Relaxed structures from a DFT study of Be on Ga's site next to interstitial H in InGaAs2 (P-4m2)

They can include metastable forms and reference structures, such as a clean host or a free molecule. Learned potentials proposed many of the starting structures, and made any amorphous part.

A periodic cell (As128BeGa63HIn64), relaxed in HSE06:
257
Lattice="-16.6389 0 11.8528 16.6389 0 11.8528 0 16.6389 -11.8528" pbc="T T T"
As 0.014 14.556 -10.236
Ga -2.085 14.565 -8.891
Ga 2.114 14.619 -8.873
In 0.003 8.322 -5.924
In -4.159 12.48 -5.927
In 0.005 12.488 -5.93
In 4.157 12.481 -5.929
In 4.148 16.637 -5.938
As 0.006 14.585 -4.36
As 0.001 6.241 -4.326
As -4.158 10.401 -4.331
As 0.002 10.406 -4.335
As 4.159 10.401 -4.332
As -8.326 14.561 -4.322
As -4.162 14.558 -4.33
As 4.157 14.562 -4.337
As 8.316 14.556 -4.333
Ga 2.085 6.239 -2.956
Ga -6.239 10.402 -2.963
Ga -2.076 10.404 -2.963
Ga 2.08 10.401 -2.963
Ga 6.239 10.4 -2.963
Ga -10.406 14.565 -2.95
Ga -6.241 14.56 -2.961
Ga -2.07 14.57 -2.978
Ga 2.075 14.563 -2.974
Ga 6.235 14.561 -2.967
Ga 10.393 14.554 -2.967
As -2.077 8.322 -1.593
As 2.08 8.321 -1.592
As -6.239 12.48 -1.594
As -2.074 12.489 -1.604
As 2.078 12.484 -1.6
As 6.237 12.481 -1.597
As 10.387 16.636 -1.601
In -0.019 4.248 -0.063
In -4.16 8.324 -0.002
In 0.004 8.32 0.008
In 4.162 8.321 0.002
In 8.321 8.32 0.002
In -12.477 12.478 0.002
In -8.319 12.479 0.002
In -4.154 12.483 -0.005
In 0.001 12.481 -0.002
In 4.157 12.481 -0.002
In 8.316 12.481 -0.002
In 8.309 16.636 -0.001
In 12.46 16.627 -0.005
In 4.165 4.132 0.055
As -0.341 2.08 1.391
As -4.25 2.08 1.578
As -8.323 6.24 1.596
As -4.164 6.243 1.596
As 0.014 6.243 1.616
As 4.176 6.244 1.598
As 8.325 6.24 1.595
As -12.479 10.398 1.595
As -8.321 10.397 1.593
As -4.159 10.403 1.593
As 0 10.402 1.596
As 4.159 10.401 1.595
As 8.318 10.402 1.593
As 12.48 10.396 1.593
As -12.463 14.555 1.598
As -8.315 14.559 1.595
As -4.156 14.559 1.594
As 0.001 14.559 1.595
As 4.158 14.559 1.596
As 8.316 14.559 1.596
As 12.475 14.556 1.596
As 4.135 2.08 1.681
H 0.853 2.083 2.341
Ga -2.235 2.08 2.992
Ga -10.403 6.239 2.966
Ga -6.246 6.239 2.967
Ga -2.085 6.234 2.962
Ga 2.114 6.18 2.98
Ga 6.251 6.236 2.971
Ga -14.558 10.417 2.965
Ga -10.399 10.398 2.964
Ga -6.241 10.397 2.96
Ga -2.08 10.398 2.963
Ga 2.081 10.382 2.964
Ga 6.239 10.4 2.964
Ga 10.398 10.402 2.96
Ga 14.559 10.401 2.964
Ga -10.388 14.563 2.972
Ga -6.236 14.559 2.961
Ga -2.078 14.558 2.963
Ga 2.079 14.554 2.965
Ga 6.236 14.56 2.966
Ga 10.393 14.56 2.967
Be 2.557 2.08 3.256
As -2.078 0.002 4.338
As 2.11 0.116 4.264
As 2.111 4.044 4.265
As -6.246 4.16 4.337
As -2.078 4.158 4.338
As 6.247 4.158 4.336
As -10.4 8.318 4.334
As -6.241 8.319 4.333
As -2.079 8.316 4.33
As 2.081 8.29 4.324
As 6.24 8.322 4.332
As 10.396 8.323 4.327
As -14.558 12.509 4.324
As -10.399 12.477 4.332
As -6.243 12.476 4.327
As -2.078 12.478 4.332
As 2.08 12.469 4.331
As 6.239 12.48 4.333
As 10.397 12.48 4.333
As 14.56 12.483 4.33
As 2.078 16.636 4.333
In -8.325 -0.001 5.933
In -4.161 -0.002 5.932
In 0.052 0.035 5.889
In 8.322 -0.002 5.927
In 0.052 4.126 5.889
In -12.483 4.159 5.932
In -8.325 4.161 5.933
In -4.161 4.162 5.932
In 4.148 4.163 5.915
In 8.322 4.162 5.927
In 12.479 4.162 5.924
In -12.48 8.32 5.928
In -8.322 8.316 5.931
In -4.159 8.319 5.925
In 0.005 8.311 5.923
In 4.157 8.319 5.924
In 8.319 8.324 5.925
In 12.476 8.328 5.918
In -8.32 12.476 5.926
In -4.163 12.471 5.918
In 0.003 12.477 5.928
In 4.158 12.478 5.928
In 8.317 12.483 5.931
In -4.16 16.636 5.923
In 0 16.635 5.929
As -12.483 2.08 7.529
As -8.325 2.08 7.527
As -4.161 2.08 7.523
As 0.005 2.08 7.523
As 4.164 2.08 7.515
As 8.318 2.08 7.52
As 12.472 2.08 7.516
As -12.48 6.24 7.525
As -8.326 6.238 7.53
As -4.161 6.241 7.522
As 0.007 6.215 7.493
As 4.157 6.238 7.516
As 8.316 6.243 7.52
As 12.467 6.249 7.51
As -8.319 10.398 7.523
As -4.158 10.398 7.522
As 0.002 10.393 7.518
As 4.159 10.398 7.521
As 8.32 10.401 7.523
As -4.171 14.55 7.51
As 0.001 14.557 7.527
As 4.159 14.558 7.524
Ga -14.564 2.08 8.896
Ga -10.403 2.08 8.901
Ga -6.242 2.08 8.891
Ga -2.078 2.08 8.887
Ga 2.088 2.08 8.885
Ga 6.235 2.08 8.886
Ga 10.393 2.08 8.887
Ga -10.406 6.234 8.902
Ga -6.241 6.239 8.892
Ga -2.07 6.229 8.875
Ga 2.076 6.236 8.879
Ga 6.235 6.238 8.885
Ga 10.392 6.245 8.886
Ga 14.544 6.256 8.872
Ga -6.238 10.397 8.89
Ga -2.076 10.395 8.889
Ga 2.079 10.397 8.889
Ga 6.239 10.399 8.889
Ga -2.095 14.543 8.873
Ga 2.085 14.559 8.897
As 14.527 4.174 10.231
As -2.074 8.31 10.249
As -2.111 16.625 10.231
As -10.414 0.006 10.275
As -6.24 0 10.259
As -2.078 0.002 10.255
As 2.079 0 10.254
As 6.233 0 10.255
As -14.537 4.157 10.271
As -10.414 4.154 10.275
As -6.239 4.16 10.259
As -2.078 4.159 10.255
As 2.079 4.16 10.254
As 6.233 4.16 10.255
As 10.386 4.163 10.251
As -10.399 8.32 10.26
As -6.238 8.319 10.259
As 2.079 8.315 10.253
As 6.237 8.318 10.256
As 10.398 8.321 10.258
As -6.24 12.477 10.258
As -2.076 12.476 10.26
As 2.08 12.478 10.261
As 6.24 12.478 10.26
In 12.46 4.172 11.848
In -4.154 8.316 11.848
In -0.019 16.551 11.79
In -12.474 0.028 11.908
In -8.32 0 11.853
In -4.158 0 11.851
In 0.001 0 11.851
In 4.155 -0.001 11.852
In -8.32 4.16 11.853
In -4.158 4.16 11.851
In 0.001 4.16 11.851
In 4.155 4.162 11.852
In 8.309 4.163 11.852
In 0.002 8.318 11.851
In 4.157 8.318 11.851
In 8.316 8.318 11.851
In -4.159 12.475 11.851
In 0.004 12.479 11.861
As -8.303 2.08 13.446
As -4.154 2.08 13.447
As -0.002 2.08 13.447
As 4.145 2.08 13.446
As 8.283 2.08 13.444
As -4.155 6.24 13.447
As 0.001 6.24 13.448
As 4.158 6.24 13.449
As 0 10.397 13.449
Ga -10.379 2.08 14.807
Ga -6.231 2.08 14.816
Ga -2.078 2.08 14.817
Ga 2.072 2.08 14.818
Ga 6.216 2.08 14.82
Ga 10.341 2.08 14.822
Ga -6.236 6.24 14.814
Ga -2.077 6.241 14.817
Ga 2.079 6.245 14.818
As -10.392 0.003 16.189
As -6.238 -0.001 16.183
As -2.078 -0.001 16.185
As 6.234 0.001 16.188
As 10.393 0.001 16.189
As -6.238 4.161 16.183
As -2.078 4.16 16.186
As 2.079 4.162 16.186
As 6.235 4.159 16.189
As -2.077 8.321 16.185
As 2.08 8.33 16.184
In 4.156 0.001 17.785
In 0 4.163 17.782
As -0.001 2.08 19.376
Ga -2.086 2.08 20.73
As 2.102 0.003 22.124

A periodic cell (As128BeGa63HIn64), relaxed in DD-r2SCAN (8% exact exchange):
257
Lattice="-16.5781 0 11.8196 16.5781 0 11.8196 0 16.5781 -11.8196" pbc="T T T"
As 0.015 14.501 -10.202
Ga -2.077 14.511 -8.865
Ga 2.106 14.561 -8.847
In 0.004 8.291 -5.907
In -4.143 12.434 -5.91
In 0.006 12.442 -5.912
In 4.143 12.434 -5.911
In -4.145 16.576 -5.903
In 4.133 16.574 -5.921
In 8.292 16.576 -5.908
As 0.002 6.218 -4.31
As -4.142 10.363 -4.314
As 0.002 10.367 -4.318
As 4.145 10.362 -4.315
As -8.294 14.508 -4.307
As -4.146 14.504 -4.314
As 0.006 14.53 -4.342
As 4.143 14.507 -4.32
As 8.286 14.503 -4.317
Ga -6.215 10.363 -2.954
Ga -2.068 10.366 -2.954
Ga 2.073 10.363 -2.954
Ga 6.217 10.361 -2.954
Ga -6.217 14.506 -2.952
Ga -2.062 14.516 -2.969
Ga 2.068 14.51 -2.964
Ga 6.213 14.507 -2.958
Ga 2.078 6.217 -2.948
Ga -10.366 14.511 -2.943
As -2.068 8.292 -1.592
As 2.074 8.29 -1.59
As -6.215 12.434 -1.592
As -2.066 12.442 -1.602
As 2.071 12.438 -1.598
As 6.215 12.435 -1.595
As 10.35 16.575 -1.6
In -0.014 4.233 -0.061
In -4.143 8.293 -0.001
In 0.005 8.29 0.008
In 4.147 8.29 0.002
In 8.291 8.289 0.002
In -12.431 12.432 0.002
In -8.287 12.433 0.002
In -4.138 12.437 -0.004
In 0.002 12.435 -0.001
In 4.142 12.435 -0.001
In 8.287 12.435 -0.001
In 4.141 16.576 0
In 8.28 16.575 -0.001
In 12.417 16.566 -0.005
In 4.153 4.117 0.053
As -0.342 2.072 1.392
As -4.236 2.072 1.578
As -8.291 6.217 1.596
As -4.148 6.22 1.596
As 0.015 6.221 1.617
As 4.161 6.221 1.598
As 8.294 6.217 1.595
As -12.433 10.36 1.595
As -8.29 10.359 1.593
As -4.143 10.365 1.593
As 0.001 10.364 1.596
As 4.145 10.362 1.595
As 8.288 10.364 1.593
As 12.435 10.358 1.593
As -12.417 14.502 1.598
As -8.284 14.506 1.595
As -4.14 14.506 1.594
As 0.002 14.506 1.595
As 4.144 14.505 1.596
As 8.287 14.506 1.596
As 12.43 14.503 1.596
As 4.124 2.072 1.675
H 0.842 2.072 2.349
Ga -2.229 2.072 2.985
Ga -10.364 6.216 2.958
Ga -6.221 6.216 2.959
Ga -2.077 6.211 2.955
Ga 2.106 6.161 2.973
Ga 6.228 6.213 2.963
Ga 2.074 10.345 2.957
Ga -14.504 10.378 2.957
Ga -10.361 10.361 2.956
Ga -6.218 10.359 2.952
Ga -2.071 10.36 2.956
Ga 6.217 10.362 2.956
Ga 10.36 10.363 2.952
Ga 14.507 10.363 2.956
Ga -10.35 14.51 2.963
Ga -6.213 14.506 2.953
Ga -2.069 14.505 2.956
Ga 2.073 14.5 2.957
Ga 6.215 14.506 2.958
Ga 10.357 14.507 2.959
Be 2.543 2.072 3.242
As -2.071 0.002 4.323
As 2.101 0.11 4.25
As 2.101 4.035 4.25
As -6.222 4.144 4.321
As -2.071 4.143 4.323
As 6.225 4.142 4.32
As -10.361 8.288 4.318
As -6.218 8.289 4.318
As -2.07 8.286 4.315
As 2.075 8.261 4.31
As 6.218 8.291 4.317
As 10.359 8.292 4.311
As -10.36 12.432 4.317
As -6.219 12.431 4.311
As -2.069 12.432 4.317
As 2.073 12.424 4.316
As 6.217 12.434 4.318
As 10.361 12.434 4.318
As 14.508 12.437 4.315
As -14.503 12.461 4.31
As 2.072 16.576 4.317
In -8.294 -0.001 5.917
In 0.052 0.033 5.874
In -12.436 4.144 5.915
In -8.293 4.146 5.917
In -4.145 4.147 5.916
In 0.052 4.112 5.874
In 4.133 4.149 5.899
In 8.292 4.146 5.911
In 12.434 4.147 5.908
In -12.434 8.29 5.912
In -8.29 8.286 5.914
In -4.143 8.288 5.909
In 0.006 8.281 5.907
In 4.143 8.289 5.908
In 8.289 8.293 5.91
In 12.431 8.297 5.903
In -8.289 12.43 5.91
In -4.147 12.425 5.902
In 0.004 12.432 5.912
In 4.144 12.433 5.912
In 8.288 12.437 5.914
In -4.144 16.576 5.908
In 0.001 16.575 5.913
As -12.436 2.072 7.511
As -8.293 2.072 7.51
As -4.145 2.072 7.506
As 0.005 2.072 7.506
As 4.149 2.072 7.497
As 8.288 2.072 7.504
As 12.428 2.072 7.5
As -12.433 6.218 7.507
As -8.294 6.215 7.513
As -4.146 6.218 7.506
As 0.006 6.192 7.477
As 4.143 6.215 7.5
As 8.286 6.22 7.503
As 12.423 6.225 7.494
As -8.287 10.36 7.506
As -4.142 10.36 7.505
As 0.002 10.356 7.502
As 4.145 10.36 7.505
As 8.291 10.363 7.506
As -4.155 14.497 7.494
As 0.002 14.505 7.51
As 4.145 14.505 7.507
Ga 14.492 6.232 8.848
Ga -2.086 14.491 8.848
Ga -14.51 2.072 8.871
Ga -10.363 2.072 8.875
Ga -6.218 2.072 8.867
Ga -2.069 2.072 8.862
Ga 2.081 2.072 8.861
Ga 6.213 2.072 8.862
Ga 10.356 2.072 8.863
Ga -10.366 6.212 8.877
Ga -6.217 6.217 8.868
Ga -2.062 6.207 8.851
Ga 2.068 6.213 8.855
Ga 6.213 6.215 8.862
Ga 10.355 6.222 8.862
Ga -6.215 10.359 8.865
Ga -2.068 10.357 8.865
Ga 2.073 10.36 8.865
Ga 6.217 10.361 8.865
Ga -6.223 14.5 8.862
Ga 2.078 14.506 8.872
As -10.374 0.006 10.241
As -6.216 0 10.226
As -2.07 0.001 10.223
As 2.072 0 10.223
As 6.212 0 10.223
As -14.482 4.141 10.238
As -10.374 4.139 10.241
As -6.216 4.145 10.226
As -2.07 4.143 10.223
As 2.072 4.145 10.223
As 6.212 4.145 10.223
As 10.35 4.148 10.22
As 14.478 4.158 10.2
As -10.36 8.29 10.228
As -6.215 8.289 10.227
As -2.066 8.28 10.218
As 2.072 8.285 10.221
As 6.215 8.287 10.224
As 10.361 8.291 10.226
As -6.217 12.432 10.226
As -2.068 12.431 10.228
As 2.073 12.432 10.229
As 6.218 12.433 10.228
As -2.1 16.564 10.2
In -8.289 0 11.82
In -4.142 0 11.819
In 0.002 0 11.818
In -8.289 4.144 11.82
In -4.142 4.145 11.819
In 0.002 4.145 11.818
In 4.141 4.146 11.819
In 8.28 4.147 11.819
In 12.417 4.156 11.815
In -4.138 8.286 11.815
In 0.002 8.287 11.818
In 4.142 8.288 11.819
In 8.287 8.288 11.818
In -4.143 12.43 11.819
In 0.005 12.433 11.828
In -0.014 16.489 11.758
In -12.425 0.027 11.873
As -8.27 2.072 13.412
As -4.138 2.072 13.413
As -0.002 2.072 13.413
As 4.131 2.072 13.413
As 8.252 2.072 13.41
As -4.14 6.217 13.414
As 0.002 6.217 13.414
As 4.144 6.217 13.415
As 0.001 10.359 13.416
Ga -10.339 2.072 14.764
Ga -6.207 2.072 14.775
Ga -2.07 2.072 14.776
Ga 2.065 2.072 14.777
Ga 6.194 2.072 14.778
Ga 10.303 2.072 14.781
Ga -6.213 6.217 14.773
Ga -2.069 6.218 14.775
Ga 2.073 6.222 14.777
As -10.353 0.003 16.14
As -6.214 -0.001 16.135
As -2.07 0 16.137
As 6.213 0 16.139
As 10.356 0 16.141
As -6.214 4.145 16.135
As -2.07 4.145 16.137
As 2.072 4.147 16.137
As 6.213 4.144 16.139
As -2.069 8.29 16.137
As 2.073 8.299 16.135
In 4.142 0.001 17.734
In 0.001 4.148 17.732
As 0.001 2.072 19.325
Ga -2.077 2.072 20.673
As 2.096 0.003 22.057

A periodic cell (As128BeGa63HIn64), relaxed in r2SCAN:
257
Lattice="-16.6122 0 11.8448 16.6122 0 11.8448 0 16.6122 -11.8448" pbc="T T T"
As 0.015 14.531 -10.223
Ga -2.081 14.541 -8.884
Ga 2.111 14.592 -8.866
In 0.004 8.308 -5.92
In -4.151 12.46 -5.923
In 0.006 12.468 -5.925
In 4.151 12.46 -5.924
In -4.154 16.61 -5.916
In 4.14 16.609 -5.935
In 8.309 16.61 -5.921
As 0.007 14.56 -4.351
As 0.002 6.231 -4.318
As -4.15 10.384 -4.322
As 0.002 10.389 -4.326
As 4.153 10.384 -4.323
As -8.311 14.537 -4.315
As -4.154 14.534 -4.322
As 4.151 14.538 -4.329
As 8.304 14.532 -4.325
Ga 2.082 6.23 -2.954
Ga -6.228 10.385 -2.96
Ga -2.072 10.387 -2.961
Ga 2.077 10.385 -2.961
Ga 6.23 10.383 -2.961
Ga -6.23 14.536 -2.958
Ga -2.066 14.546 -2.975
Ga 2.073 14.54 -2.971
Ga 6.226 14.538 -2.965
Ga -10.388 14.541 -2.949
As -2.072 8.309 -1.596
As 2.078 8.307 -1.595
As -6.228 12.459 -1.597
As -2.07 12.468 -1.606
As 2.076 12.464 -1.603
As 6.227 12.461 -1.6
As 10.372 16.609 -1.604
In -0.014 4.243 -0.062
In -4.152 8.31 -0.001
In 0.005 8.307 0.009
In 4.156 8.307 0.002
In 8.308 8.306 0.002
In -12.456 12.458 0.002
In -8.304 12.459 0.002
In -4.146 12.463 -0.004
In 0.002 12.461 -0.001
In 4.151 12.46 -0.001
In 8.304 12.461 -0.001
In 4.149 16.61 0
In 8.298 16.609 -0.001
In 12.443 16.6 -0.004
In 4.161 4.125 0.054
As -0.343 2.077 1.395
As -4.243 2.077 1.583
As -8.308 6.23 1.6
As -4.156 6.233 1.6
As 0.015 6.234 1.622
As 4.17 6.233 1.602
As 8.311 6.23 1.599
As -12.459 10.382 1.599
As -8.307 10.38 1.598
As -4.151 10.386 1.598
As 0.001 10.385 1.6
As 4.153 10.384 1.599
As 8.305 10.385 1.598
As 12.461 10.379 1.598
As -12.442 14.532 1.602
As -8.301 14.536 1.599
As -4.148 14.536 1.599
As 0.002 14.536 1.599
As 4.153 14.535 1.6
As 8.304 14.536 1.6
As 12.456 14.532 1.6
As 4.13 2.077 1.682
H 0.848 2.077 2.353
Ga -2.233 2.077 2.992
Ga -10.385 6.229 2.964
Ga -6.234 6.229 2.965
Ga -2.081 6.224 2.961
Ga 2.111 6.173 2.979
Ga 6.241 6.226 2.97
Ga -14.534 10.4 2.963
Ga -10.382 10.382 2.963
Ga -6.231 10.381 2.959
Ga -2.076 10.381 2.962
Ga 2.078 10.365 2.963
Ga 6.23 10.383 2.963
Ga 10.382 10.385 2.959
Ga 14.537 10.384 2.962
Ga -10.371 14.539 2.97
Ga -6.225 14.536 2.96
Ga -2.074 14.535 2.962
Ga 2.077 14.53 2.963
Ga 6.227 14.536 2.964
Ga 10.378 14.537 2.965
Be 2.541 2.076 3.245
As -2.074 0.001 4.332
As 2.105 0.112 4.257
As 2.105 4.041 4.257
As -6.234 4.153 4.329
As -2.074 4.152 4.332
As 6.237 4.15 4.329
As -10.382 8.305 4.326
As -6.23 8.306 4.326
As -2.075 8.303 4.323
As 2.079 8.278 4.318
As 6.231 8.308 4.325
As 10.38 8.309 4.32
As 2.078 12.449 4.324
As -14.533 12.487 4.318
As -10.381 12.457 4.325
As -6.232 12.456 4.32
As -2.073 12.458 4.325
As 6.23 12.46 4.326
As 10.382 12.46 4.326
As 14.538 12.463 4.323
As 2.076 16.61 4.326
In -8.31 -0.001 5.929
In 0.052 0.033 5.886
In 0.053 4.12 5.886
In -12.462 4.152 5.928
In -8.31 4.154 5.929
In -4.154 4.155 5.929
In 4.14 4.156 5.91
In 8.309 4.155 5.924
In 12.46 4.155 5.92
In -12.459 8.307 5.924
In -8.307 8.303 5.927
In -4.151 8.305 5.922
In 0.006 8.298 5.92
In 4.151 8.305 5.921
In 8.306 8.31 5.922
In 12.456 8.314 5.915
In -8.306 12.456 5.922
In -4.156 12.451 5.915
In 0.004 12.457 5.925
In 4.153 12.458 5.924
In 8.305 12.463 5.927
In -4.153 16.61 5.92
In 0.001 16.609 5.925
As -12.461 2.077 7.528
As -8.31 2.077 7.527
As -4.154 2.077 7.523
As 0.005 2.077 7.523
As 4.157 2.076 7.514
As 8.305 2.076 7.521
As 12.454 2.076 7.517
As -12.459 6.23 7.524
As -8.311 6.228 7.53
As -4.154 6.231 7.523
As 0.006 6.205 7.494
As 4.151 6.227 7.516
As 8.303 6.233 7.52
As 12.449 6.238 7.511
As -8.304 10.381 7.523
As -4.15 10.381 7.522
As 0.002 10.377 7.519
As 4.153 10.381 7.522
As 8.308 10.384 7.523
As -4.164 14.527 7.511
As 0.002 14.534 7.527
As 4.153 14.535 7.524
Ga -14.54 2.077 8.89
Ga -10.384 2.077 8.894
Ga -6.231 2.077 8.886
Ga -2.074 2.077 8.881
Ga 2.085 2.077 8.88
Ga 6.225 2.076 8.88
Ga 10.378 2.077 8.882
Ga -10.388 6.224 8.896
Ga -6.23 6.229 8.887
Ga -2.066 6.22 8.87
Ga 2.073 6.226 8.874
Ga 6.226 6.228 8.88
Ga 10.377 6.235 8.881
Ga 14.522 6.245 8.867
Ga -6.228 10.381 8.884
Ga -2.072 10.378 8.884
Ga 2.077 10.381 8.884
Ga 6.23 10.382 8.884
Ga -6.235 14.53 8.881
Ga -2.09 14.52 8.867
Ga 2.083 14.536 8.89
As -6.229 0 10.247
As -2.074 0.001 10.244
As 2.076 0 10.243
As 6.224 0 10.244
As -6.229 4.153 10.248
As -2.074 4.152 10.244
As 2.076 4.153 10.243
As 6.224 4.153 10.244
As 10.371 4.156 10.24
As 14.508 4.167 10.221
As -10.381 8.307 10.249
As -6.228 8.306 10.248
As -2.07 8.297 10.239
As 2.076 8.302 10.242
As 6.227 8.304 10.245
As 10.383 8.308 10.247
As -6.229 12.457 10.247
As -2.072 12.457 10.249
As 6.231 12.458 10.249
As -2.104 16.598 10.221
As -10.395 0.006 10.262
As -14.511 4.15 10.258
As -10.395 4.147 10.262
As 2.078 12.458 10.25
In -8.306 0 11.845
In -4.15 0 11.844
In 0.002 0 11.844
In -8.306 4.153 11.845
In -4.15 4.153 11.844
In 0.002 4.153 11.844
In 4.149 4.155 11.845
In 8.297 4.156 11.844
In 12.442 4.165 11.84
In -4.147 8.303 11.841
In 0.002 8.304 11.844
In 4.151 8.305 11.844
In 8.304 8.305 11.843
In -4.152 12.455 11.844
In -0.014 16.523 11.783
In -12.451 0.028 11.898
In 0.005 12.459 11.853
As -8.289 2.077 13.442
As -4.147 2.077 13.443
As -0.002 2.077 13.443
As 4.14 2.077 13.442
As 8.27 2.077 13.44
As -4.148 6.229 13.443
As 0.002 6.229 13.444
As 4.153 6.23 13.445
As 0.001 10.38 13.445
Ga -10.362 2.076 14.796
Ga -6.22 2.077 14.807
Ga -2.074 2.077 14.807
Ga 2.069 2.077 14.808
Ga 6.207 2.077 14.81
Ga 10.324 2.077 14.813
Ga -6.226 6.23 14.805
Ga -2.074 6.23 14.807
Ga 2.077 6.235 14.808
As -10.375 0.003 16.174
As -6.227 -0.001 16.168
As -2.074 -0.001 16.17
As 6.226 0 16.173
As 10.378 0 16.174
As -6.227 4.154 16.168
As -2.074 4.154 16.17
As 2.076 4.156 16.171
As 6.226 4.153 16.173
As -2.073 8.307 16.17
As 2.078 8.316 16.169
In 4.15 0.001 17.772
In 0.001 4.157 17.77
As 0.001 2.077 19.367
Ga -2.081 2.076 20.718
As 2.101 0.003 22.103
